Simulation summary

rev-vdW-DF2 run on pristine TiN(100), ordered monolayer of the phosphonic acid C11H25O4P (R-PO(OH)2 → RPO3H* + ½ H2, R = 11-hydroxyundecyl), 4.48 molecules per nm², 2 per cell (remark: this kind of calculation missed its lab check; such changes were mostly too negative) finished: change in work function on coating = 0.87 eV
rev-vdW-DF2 run on bare Ni(111) surface, ordered monolayer of the phosphonic acid C18H39O3P (R-PO(OH)2 → RPO3H* + ½ H2, R = octadecyl), 4.81 molecules per nm², 1 per cell (remark: this kind of calculation missed its lab check; such changes were mostly too negative) finished: change in work function on coating = -1.39 eV
BEEF-vdW on rev-vdW-DF2 geometries run on bare Pt(111) surface, ordered monolayer of the thiol C12H23F3S (R-SH → RS* + ½ H2, R = 12,12,12-trifluorododecyl), 3.75 molecules per nm², 1 per cell (remark: this kind of calculation missed its lab check; such changes were mostly too negative) finished: change in work function on coating = -0.86 eV
optB88-vdW on rev-vdW-DF2 geometries run on bare monoclinic WO3(001), ordered monolayer of the thiol C11H25NS (R-SH → RS* + H*, R = 11-aminoundecyl, H* on a surface anion), 3.69 molecules per nm², 2 per cell (remark: this kind of calculation missed its lab check; such changes were mostly too negative; protons moved, so the layer isn't quite the equation's product) finished: change in work function on coating (the step in the vacuum level, with no band bending) = -2.44 eV
rev-vdW-DF2 run on pristine GaN(10-10), ordered monolayer of the sulfonic acid C6H6O3S (R-SO3H → RSO3* + H*, R = phenyl, H* on a surface anion), 4.06 molecules per nm², 2 per cell (remark: this kind of calculation missed its lab check; such changes were mostly too negative) finished: change in work function on coating (the step in the vacuum level, with no band bending) = -1.21 eV
r²SCAN+rVV10 on rev-vdW-DF2 geometries run on bare Rh(111) surface, ordered monolayer of the carboxylic acid C12H24O3 (R-COOH → RCOO* + ½ H2, R = 11-hydroxyundecyl), 4.6 molecules per nm², 2 per cell (remark: this kind of calculation missed its lab check; such changes were mostly too negative) finished: change in work function on coating = -2.15 eV
BEEF-vdW on rev-vdW-DF2 geometries run on pristine MgO(100), ordered monolayer of the thiol C10H5F17S (R-SH → RS* + H*, R = 1H,1H,2H,2H-perfluorodecyl, H* on a surface anion), 2.84 molecules per nm², 1 per cell (remark: this kind of calculation missed its lab check; such changes were mostly too negative; protons moved, so the layer isn't quite the equation's product) finished: change in work function on coating (the step in the vacuum level, with no band bending) = -0.16 eV
rev-vdW-DF2 run on pristine RuAl(110), ordered monolayer of the thiol C12H23F3S (R-SH → RS* + ½ H2, R = 12,12,12-trifluorododecyl), 3.99 molecules per nm², 1 per cell (remark: this kind of calculation missed its lab check; r2SCAN+rVV10's magnetism here may be an artefact; such changes were mostly too negative) finished: change in work function on coating = -0.03 eV
BEEF-vdW on rev-vdW-DF2 geometries run on bare CoSi2(111), ending in a Si-Co-Si trilayer, ordered monolayer of the thiol C6H6S (R-SH → RS* + ½ H2, R = phenyl), 4.1 molecules per nm², 2 per cell (remark: this kind of calculation missed its lab check; such changes were mostly too negative) finished: change in work function on coating = -1.71 eV
BEEF-vdW on rev-vdW-DF2 geometries run on bare Ir(111), ordered monolayer of the carboxylic acid C13H26O2 (R-COOH → RCOO* + ½ H2, R = dodecyl), 3.93 molecules per nm², 1 per cell (remark: this kind of calculation missed its lab check; such changes were mostly too negative) finished: change in work function on coating = -1.83 eV
BEEF-vdW on rev-vdW-DF2 geometries run on bare ZrN(100), ordered monolayer of the phosphonic acid C12H27O3P (R-PO(OH)2 → RPO3H* + ½ H2, R = dodecyl), 4.77 molecules per nm², 1 per cell (remark: this kind of calculation missed its lab check; such changes were mostly too negative) finished: change in work function on coating = 0.26 eV
r²SCAN+rVV10 on rev-vdW-DF2 geometries run on bare Al(111), ordered monolayer of the carboxylic acid C19H38O2 (R-COOH → RCOO* + ½ H2, R = octadecyl), 4.15 molecules per nm², 2 per cell (remark: this kind of calculation missed its lab check; such changes were mostly too negative; a thicker slab binds a little more weakly) finished: change in work function on coating = -1.73 eV